DFT results

Pd7BiAs2 (space group I4/mmm); DFT-r2SCAN; net magnetic moment 0.00 μB per atom
La2SnTe (space group R-3m); DFT-r2SCAN; net magnetic moment 0.00 μB per atom
Pr2Pt3Si5 (space group Ibam); DFT-r2SCAN (remark: 4f moments left out); net magnetic moment 0.00 μB per atom
Cu8Si (space group I4/mmm); DFT-r2SCAN; net magnetic moment 0.00 μB per atom
Gd2SnI2 (space group R-3m); r²SCAN+rVV10; net magnetic moment 0.00 μB per atom
AgCuMgSiTe4 (space group I-4); r²SCAN+rVV10; net magnetic moment 0.00 μB per atom
ScFe10Si2 (space group C2/m); DFT-r2SCAN; net magnetic moment 1.81 μB per atom
Y3Te2S2 (space group C2/m); r²SCAN+rVV10; net magnetic moment 0.00 μB per atom
Tb3Ni6Ga2 (space group Im-3m); DFT-r2SCAN (remark: 4f moments left out); net magnetic moment 0.00 μB per atom
DySF (space group P4/nmm); r²SCAN+rVV10 (remark: 4f moments left out); net magnetic moment 0.00 μB per atom
BaCu4As3 (space group P4/mmm); DFT-r2SCAN; net magnetic moment 0.00 μB per atom
Nb5Ga3 (space group I4/mcm); revTPSS; net magnetic moment 0.00 μB per atom